[PET-OMat-S (machine-learned potential)] ordered Ga2.5Al2.5C3N (P3m1, No. 156), sheared by +1.8% between the [11-20] and [1-100] axes: energy relative to the unstrained cell = 1.215 meV/atom, shear stress = 1.795 GPa
[SevenNet-0 (machine-learned potential)] In2Sc5N7 (C2/m, No. 12), -1.6% equibiaxial strain in (010): energy relative to the unstrained cell = 6.654 meV/atom, mean in-plane stress, positive in tension = -5.730 GPa
[GFN1-xTB (tight binding)] ordered Sn0.375Ge0.625 (Pm, No. 6), sheared by +1.5% between the [100] and [010] axes: energy relative to the unstrained cell = 0.380 meV/atom, shear stress = 0.342 GPa
[PBEsol] Ga2InSb3 (Imm2, No. 44), -2% equibiaxial strain in (001): energy relative to the unstrained cell = 6.100 meV/atom, mean in-plane stress, positive in tension = -1.596 GPa
[PBEsol] Au2Pb (Fd-3m), +2% biaxial strain in the (001) plane (remark: doubtful): energy relative to the unstrained cell = 5.328 meV/atom
[PET-MAD-S 1.6 (machine-learned potential)] AlYO3 (R-3c, No. 167), +1% equibiaxial strain in (0001): energy relative to the unstrained cell = 3.178 meV/atom, mean in-plane stress, positive in tension = 4.950 GPa
[PET-OMAD-S (machine-learned potential)] Mo3VC2 (Pc, No. 7), +2% equibiaxial strain in (001): energy relative to the unstrained cell = 13.54 meV/atom, mean in-plane stress, positive in tension = 8.826 GPa
[Vashishta (force field)] SiO2 (P1), -0.5% biaxial strain in the (001) plane: energy relative to the unstrained cell = 0.136 meV/atom, mean in-plane stress, positive in tension = -0.252 GPa
[MACE-MPA-0 (machine-learned potential)] Ge5SiN8 (Pm), +2% uniaxial strain along [001]: energy relative to the unstrained cell = 2.532 meV/atom, uniaxial stress, positive in tension = 3.494 GPa
[Tersoff (force field)] 4H-Ge (P63/mmc), -1% biaxial strain in the (0001) plane: energy relative to the unstrained cell = 2.650 meV/atom, mean in-plane stress, positive in tension = -1.905 GPa
[GFN1-xTB (tight binding)] GaIn5N6 (P3m1, No. 156), -3% equibiaxial strain in (0001): energy relative to the unstrained cell = 13.76 meV/atom, mean in-plane stress, positive in tension = -4.495 GPa
[r2SCAN] ordered Cd0.5Hg0.5Se0.5Te0.5 (P3m1, No. 156), uniaxial [0001] strain of -1.5%: energy relative to the unstrained cell = 1.333 meV/atom, uniaxial stress, positive in tension = -0.830 GPa
[PBEsol] MgNaKF4 (I4mm, No. 107), -3.6% equibiaxial strain in (001): energy relative to the unstrained cell = 15.73 meV/atom, mean in-plane stress, positive in tension = -5.165 GPa
[SevenNet-l3i5 (machine-learned potential)] WMoTe4, sheet, +0.75% biaxial strain in its plane: energy relative to the unstrained cell = 0.978 meV/atom, mean in-plane stress, positive in tension = 0.552 N/m
[PET-OMAD-S+D3(BJ) (machine-learned potential)] ordered Ga0.5Al0.5P (Pmn21, No. 31), +1.5% equibiaxial strain in (001): energy relative to the unstrained cell = 3.235 meV/atom, mean in-plane stress, positive in tension = 1.732 GPa
[AM05] antifluorite Li2S, +2% (001) biaxial strain, out-of-plane dimension fixed: energy relative to the unstrained cell = 3.747 meV/atom, mean in-plane stress, positive in tension = 1.882 GPa
[PBEsol] TiSiC2 (P3m1), +1% uniaxial strain along [0001], other dimensions held: energy relative to the unstrained cell = 0.657 meV/atom, uniaxial stress, positive in tension = 1.957 GPa
[PBEsol] C, two-dimensional crystal, uniaxially strained in-plane by -1%, normal to a shortest lattice vector (remark: doubtful: the k-mesh, or the interpolation on it, may be too coarse): energy relative to the unstrained cell = 2.386 meV/atom, uniaxial stress, positive in tension = -3.219 N/m
[PBEsol] BiAlSc2O6 (R3, No. 146), +2% equibiaxial strain in (0001): energy relative to the unstrained cell = 10.06 meV/atom, mean in-plane stress, positive in tension = 7.048 GPa
[PBEsol] AlScYN3 (P3m1, No. 156), -0.8% equibiaxial strain in (10-10): energy relative to the unstrained cell = 1.979 meV/atom, mean in-plane stress, positive in tension = -3.355 GPa
[PBEsol] AlInO3 (R32, No. 155), uniaxial [0001] strain of +0.75%: energy relative to the unstrained cell = 0.379 meV/atom, uniaxial stress, positive in tension = 1.785 GPa
[rigid-ion Morse (force field)] ordered BaZr0.5Ti0.5O3 (Amm2, No. 38), uniaxial [100] strain of -1% (remark: doubtful): energy relative to the unstrained cell = 1.116 meV/atom, uniaxial stress, positive in tension = -2.630 GPa
[MACE-MPA-0 (machine-learned potential)] MgCuZn4O6 (P3m1), -1.5% biaxial strain in the (0001) plane: energy relative to the unstrained cell = 3.638 meV/atom, mean in-plane stress, positive in tension = -3.208 GPa
[PET-OMAD-S (machine-learned potential)] monoclinic HfO2 (P21/c, No. 14), sheared by +5.4% between the [001] and [010] axes: energy relative to the unstrained cell = 10.25 meV/atom, shear stress = 5.283 GPa